DFT results

corundum (Al2O3), calcium-calcium pair (Ca_Al–Ca_Al), charge -1, spin 1/2, about C1 symmetry, nucleus: Al with 6 O at 1.82 to 1.97 Å, 1.92 Å from the atom with the most spin
functional: HSE06
remark: the isotropic part lacks core polarization
²⁷Al principal hyperfine constant Aii (smallest in magnitude): -17.1 MHz
intermediate-magnitude principal value of the ²⁷Al hyperfine tensor: -18.3 MHz
largest-magnitude principal value of the ²⁷Al hyperfine tensor: -19.3 MHz